crystal & case & functional & remark & result \\
\hline
amorphous 5:1:6 indium-gallium-zinc oxide & O atom (bonded to 2 In and 2 Zn; 2.40 Å from the defect) at an O vacancy holding two H (charge 0; as two H on metals; the missing O was bonded to 1 In, 1 Ga and 1 Zn; nearest metals Zn at 1.9 Å, Ga at 1.9 Å, In at 2.3 Å, Zn at 3.4 Å and Zn at 3.5 Å) & LAK on r2SCAN geometries & such values missed their lab check; a learned potential made the glass & electric quadrupole coupling constant C_Q of the O-17 nucleus 3.68 MHz \\
amorphous 2:2:1 indium-gallium-zinc oxide & O atom (bonded to 2 Ga and 1 Zn; 3.20 Å from the defect) at interstitial H (charge +1; as a hydroxyl; nearest metals Ga at 2.3 Å, Ga at 2.5 Å, Zn at 2.6 Å, In at 2.7 Å and Zn at 3.2 Å) & LAK on r2SCAN geometries & such values missed their lab check; a learned potential made the glass & electric quadrupole coupling constant C_Q of the O-17 nucleus 4.58 MHz \\
amorphous 1:2:1 indium-gallium-zinc oxide & O atom (bonded to 2 In and 2 Ga; to 2 In and 1 Ga without the defect; 2.62 Å from the defect) at an O vacancy holding one H (charge -1; as H on metal; the missing O was bonded to 2 In and 1 Ga; nearest metals Ga at 1.6 Å, In at 1.9 Å, In at 2.3 Å, In at 3.2 Å and Zn at 3.3 Å) & LAK on r2SCAN geometries & such values missed their lab check; a learned potential made the glass; metals trap two of the electrons, and in HSE06 such forms are almost never as stable as charge +1 & electric quadrupole coupling constant C_Q of the O-17 nucleus -3.56 MHz \\
a-InGaO (In:Ga = 1:1) & O atom (bonded to 1 In and 2 Ga at 1.80 to 2.24 Å), quenched structure 3, no defects & r2SCAN with semicore states & such values missed their lab check; a learned potential made the glass; the sign means little, as η is near 1 & electric quadrupole coupling constant C_Q of the O-17 nucleus 4.49 MHz \\
InGaZnO4 (amorphous, low density, 4.75 g/cm³) & O atom (bonded to 1 In and 2 Ga; 2.14 Å from the defect) at interstitial H (charge +1; as a hydroxyl; nearest metals Zn at 2.4 Å, In at 2.5 Å, Zn at 2.6 Å, Ga at 3.3 Å and Ga at 3.7 Å) & LAK on r2SCAN geometries & such values missed their lab check; a learned potential made the glass & electric quadrupole coupling constant C_Q of the O-17 nucleus 3.69 MHz \\
amorphous 2:1:1 indium-gallium-zinc oxide & O atom (bonded to 2 In and 1 Zn at 2.00 to 2.12 Å), quenched structure 5, no defects & r2SCAN with semicore states & such values missed their lab check; a learned potential made the glass & electric quadrupole coupling constant C_Q of the O-17 nucleus 6.07 MHz \\
amorphous 5:1:3 indium-gallium-zinc oxide & O atom (bonded to 2 In and 2 Zn; 3.24 Å from the defect) at an O vacancy (charge 0; the missing O was bonded to 2 In and 1 Zn; nearest metals In at 1.4 Å, In at 2.1 Å, Zn at 2.2 Å, In at 3.2 Å and Zn at 3.3 Å) & HSE06 on r2SCAN geometries & such values missed their lab check; a learned potential made the glass & electric quadrupole coupling constant C_Q of the O-17 nucleus 5.55 MHz \\
a-InZnO (In:Zn = 1:5) & O atom (bonded to 2 In and 2 Zn; 3.42 Å from the defect) at an O vacancy (charge 0; the missing O was bonded to 3 In; nearest metals In at 1.8 Å, In at 1.9 Å, In at 2.3 Å, Zn at 3.1 Å and Zn at 3.2 Å) & LAK on r2SCAN geometries & such values missed their lab check; a learned potential made the glass & electric quadrupole coupling constant C_Q of the O-17 nucleus 3.37 MHz \\
a-GaZnO (Ga:Zn = 5:1) & O atom (bonded to 3 Ga; 2.78 Å from the defect) at interstitial H (charge -1; as H on metal; nearest metals Ga at 1.7 Å, Ga at 2.0 Å, Ga at 2.5 Å, Zn at 2.9 Å and Ga at 3.1 Å) & LAK on r2SCAN geometries & such values missed their lab check; a learned potential made the glass; usually not the lowest form at this charge & electric quadrupole coupling constant C_Q of the O-17 nucleus 5.86 MHz \\
amorphous In-Ga-Zn oxide (In:Ga:Zn = 3:1:2) & O atom (bonded to 1 In, 1 Ga and 1 Zn at 1.84 to 2.09 Å), defect-free, quenched sample 1 & LAK on r2SCAN geometries & such values missed their lab check; a learned potential made the glass & electric quadrupole coupling constant C_Q of the O-17 nucleus 5.18 MHz \\
amorphous 1:3:2 indium-gallium-zinc oxide & O atom (bonded to 1 In and 2 Ga; 2.24 Å from the defect) at an O vacancy (charge +2; the missing O was bonded to 1 In and 3 Ga; nearest metals Ga at 2.2 Å, In at 2.3 Å, Ga at 2.5 Å, Ga at 2.6 Å and Ga at 3.0 Å) & HSE06 on r2SCAN geometries & such values missed their lab check; a learned potential made the glass & electric quadrupole coupling constant C_Q of the O-17 nucleus 6.15 MHz \\
amorphous In-Zn oxide (In:Zn = 1:1) & O atom (bonded to 1 In and 3 Zn at 1.92 to 2.09 Å), defect-free, quenched sample 3 & r2SCAN with semicore states & such values missed their lab check; a learned potential made the glass & electric quadrupole coupling constant C_Q of the O-17 nucleus -2.01 MHz \\
a-InZnO (In:Zn = 1:3) & O atom (bonded to 4 Zn; 2.67 Å from the defect) at an O vacancy holding one H (charge +1; as H on metal; the missing O was bonded to 2 In and 2 Zn; nearest metals Zn at 1.8 Å, In at 2.2 Å, In at 2.4 Å, Zn at 2.6 Å and Zn at 3.0 Å) & r2SCAN & such values missed their lab check; a learned potential made the glass & electric quadrupole coupling constant C_Q of the O-17 nucleus -2.66 MHz; η (EFG) 0.19 \\
amorphous In-Ga oxide (In:Ga = 1:2) & O atom (bonded to 3 Ga at 1.83 to 1.95 Å), defect-free, quenched sample 2 & HSE06 on r2SCAN geometries & such values missed their lab check; a learned potential made the glass & electric quadrupole coupling constant C_Q of the O-17 nucleus 6.23 MHz \\
amorphous 2:3:1 indium-gallium-zinc oxide & O atom (bonded to 3 Ga and 1 Zn at 1.91 to 2.11 Å), quenched structure 1, no defects & HSE06 on r2SCAN geometries & such values missed their lab check; a learned potential made the glass & electric quadrupole coupling constant C_Q of the O-17 nucleus 2.38 MHz \\
amorphous 2:1:2 indium-gallium-zinc oxide & O atom (bonded to 3 In and 1 Ga at 1.94 to 2.49 Å), quenched structure 2, no defects & LAK on r2SCAN geometries & such values missed their lab check; a learned potential made the glass & electric quadrupole coupling constant C_Q of the O-17 nucleus 2.62 MHz \\
amorphous Ga2O3 & O atom (bonded to 3 Ga; 2.79 Å from the defect) (the higher in coupling of 2 such) at interstitial H (charge -1; as H on metal; nearest metals Ga at 1.5 Å, Ga at 2.3 Å, Ga at 3.0 Å, Ga at 3.4 Å and Ga at 3.5 Å) & LAK on r2SCAN geometries & such values missed their lab check; a learned potential made the glass; usually not the lowest form at this charge; includes a lasting rearrangement of the glass & electric quadrupole coupling constant C_Q of the O-17 nucleus 5.16 MHz \\
a-GaZnO (Ga:Zn = 2:1) & O atom (bonded to 2 Ga and 1 Zn; 2.62 Å from the defect) at an O vacancy (charge 0; the missing O was bonded to 3 Ga; nearest metals Ga at 1.6 Å, Ga at 1.7 Å, Ga at 2.4 Å, Ga at 2.8 Å and Zn at 3.1 Å) & LAK on r2SCAN geometries & such values missed their lab check; a learned potential made the glass; includes a lasting rearrangement of the glass & electric quadrupole coupling constant C_Q of the O-17 nucleus 4.90 MHz \\
amorphous In-Ga oxide (In:Ga = 3:1) & O atom (bonded to 3 In at 2.06 to 2.14 Å), defect-free, quenched sample 2 & r2SCAN & such values missed their lab check; a learned potential made the glass & electric quadrupole coupling constant C_Q of the O-17 nucleus -3.02 MHz; η (EFG) 0.61 \\
amorphous 1:1:4 indium-gallium-zinc oxide & O atom (neighbours Zn at 1.92 Å (which has 4 O), Zn at 2.00 Å (4 O), Zn at 2.01 Å (4 O), Zn at 2.05 Å (4 O); 2.42 Å from the defect) at an O vacancy (charge +2; the missing O was bonded to 1 Ga and 3 Zn; nearest metals Zn at 2.2 Å, Zn at 2.4 Å, Ga at 2.4 Å, Zn at 2.6 Å and Ga at 3.1 Å) & LAK on r2SCAN geometries & such values missed their lab check; a learned potential made the glass & electric quadrupole coupling constant C_Q of the O-17 nucleus -1.38 MHz; η (EFG) 0.62 \\
a-InGaO (In:Ga = 1:5) & O atom (bonded to 1 In and 2 Ga; 3.17 Å from the defect) at interstitial H (charge -1; as a hydroxyl; nearest metals Ga at 2.6 Å, Ga at 2.6 Å, In at 2.8 Å, Ga at 3.1 Å and Ga at 3.1 Å) & r2SCAN & such values missed their lab check; a learned potential made the glass; metals trap two of the electrons, and in HSE06 such forms are almost never as stable as charge +1 & electric quadrupole coupling constant C_Q of the O-17 nucleus 4.71 MHz; η (EFG) 0.35 \\
amorphous 4:1:1 indium-gallium-zinc oxide & O atom (bonded to 2 In and 1 Ga at 1.88 to 2.13 Å), quenched structure 1, no defects & LAK on r2SCAN geometries & such values missed their lab check; a learned potential made the glass & electric quadrupole coupling constant C_Q of the O-17 nucleus 4.16 MHz \\
amorphous 10:1:1 indium-gallium-zinc oxide & O atom (bonded to 2 In and 1 Ga; 3.14 Å from the defect) at an O vacancy (charge +2; the missing O was bonded to 3 In; nearest metals In at 2.4 Å, In at 2.6 Å, In at 2.9 Å, In at 2.9 Å and Zn at 3.2 Å) & LAK on r2SCAN geometries & such values missed their lab check; a learned potential made the glass; the sign means little, as η is near 1 & electric quadrupole coupling constant C_Q of the O-17 nucleus 4.30 MHz \\
a-InZnO (In:Zn = 5:1) & O atom (bonded to 3 In and 1 Zn at 2.15 to 2.24 Å), quenched structure 1, no defects & HSE06 on r2SCAN geometries & such values missed their lab check; a learned potential made the glass & electric quadrupole coupling constant C_Q of the O-17 nucleus 2.30 MHz \\
amorphous 3:1:1 indium-gallium-zinc oxide & O atom (bonded to 1 In and 2 Ga at 1.84 to 2.06 Å), quenched structure 4, no defects & HSE06 on r2SCAN geometries & such values missed their lab check; a learned potential made the glass & electric quadrupole coupling constant C_Q of the O-17 nucleus 6.30 MHz \\
amorphous In2O3 & O atom (bonded to 4 In; 3.32 Å from the defect) at an O vacancy holding one H (charge +1; as H on metal; the missing O was bonded to 3 In; nearest metals In at 1.9 Å, In at 2.3 Å, In at 2.4 Å, In at 3.4 Å and In at 4.0 Å) & r2SCAN & such values missed their lab check; a learned potential made the glass & electric quadrupole coupling constant C_Q of the O-17 nucleus 2.66 MHz; η (EFG) 0.49 \\